clean m-HfO₂(001), surface O atom (bonded to 2 Hf, and to Hf of the adsorbate; 0.1 Å above the adsorbate-free surface's top heavy atom; one of 2 alike) beside intact adsorbed HfCp(NMe2)3, surface coverage 0.95 nm⁻²; r2SCAN ΔSCF on r2SCAN+rVV10 geometries (remark: its lab check passed, but had no case like this; the surface is metastable, as it has a lower form; partly dissociated, with a bond stretched by over 18%; a bond of the surface opens); core-level O 1s binding energy (from the vacuum level of the adsorbate-free surface, calibrated to one measured line) 535.14 eV; core-level O 1s binding-energy shift (relative to the substrate's own line) -0.90 eV; initial-state part of the O 1s shift (relative to the substrate's own line) -0.81 eV; final-state (screening) part of the O 1s shift (relative to the substrate's own line) -0.09 eV
(101)-oriented α-cristobalite SiO₂ with a single-silanol surface concentration of 4.9 × 10¹⁴ cm⁻², surface O atom (bonded to Si, and to Hf of the adsorbate; 0.4 Å below the adsorbate-free surface's top heavy atom) beside the adsorbed product of the step O-Hf(NEtMe)3* + O → O-HfO(NEtMe)2* + NEtMe (earlier: Hf(NEtMe)4 binds at O-H and loses NEtMe as HNEtMe), surface coverage 0.61 nm⁻²; HSE06 ΔSCF on r2SCAN+rVV10 geometries (remark: its lab check passed, but had no case like this; the product may have lower forms); core-level O 1s binding energy (from the vacuum level of the adsorbate-free surface, calibrated to one measured line) 536.58 eV; core-level O 1s binding-energy shift (relative to the substrate's own line) -1.37 eV
hydroxylated alpha-phase Al₂O₃ (0001) with 15.3 × 10¹⁴ bridging OH groups per cm², surface O atom (bonded to H, and to Mo of the adsorbate; donating an H bond to O; 0.9 Å above the adsorbate-free surface's top heavy atom) beside reacted MoCl5 (turned into Cl5HMoO (with OH from the slab, with no bond to the surface)), surface coverage 0.73 nm⁻²; HSE06 ΔSCF on r2SCAN+rVV10 geometries (remark: its lab check passed, but had no case like this; other products may be lower); core-level O 1s binding energy (from the vacuum level of the adsorbate-free surface, calibrated to one measured line) 535.47 eV; core-level O 1s binding-energy shift (relative to the substrate's own line) 1.31 eV